First-principles data

| crystal | case | theory | lg(kf/s⁻¹) at 200 °C, site-normalised, unit coverages | lg(kf/s⁻¹) at 300 °C, site-normalised, unit coverages | lg(kf/s⁻¹) at 400 °C, site-normalised, unit coverages | common logarithm of the rate constant of the back reaction in s⁻¹ per site, at 300 °C and unit coverages |
|---|---|---|---|---|---|---|
| reaction of adsorbed CH₃OH with adsorbed Cl to give adsorbed CH₃O and adsorbed HCl on Rh(211) pre-covered with 5.6 Cl atoms per nm² | cell cross-section 1.07 nm^2 | harmonic transition-state theory on RPBE//rev-vdW-DF2 | 3.0 | 4.7 | 5.9 | 10.3 |